DFT results

Calculations on an H atom (neighbours Ga at 1.62 Å (which has 4 O), Zn at 2.02 Å (4 O); nearest O at 2.44 and 2.46 Å) at interstitial H (charge -1; as H on metal; nearest metals Ga at 1.6 Å, Zn at 2.0 Å, Ga at 2.6 Å, Zn at 3.1 Å and In at 3.2 Å) in low-density non-crystalline InGaZnO₄ (mass density 5.53 g/cm³) with r2SCAN meta-GGA (remark: such values missed their lab check, which had only other elements; a learned potential made the glass; usually not the lowest form at this charge) yield a ²H quadrupole coupling constant C_Q of 0.054 MHz and a quadrupolar asymmetry parameter η_Q of 0.45.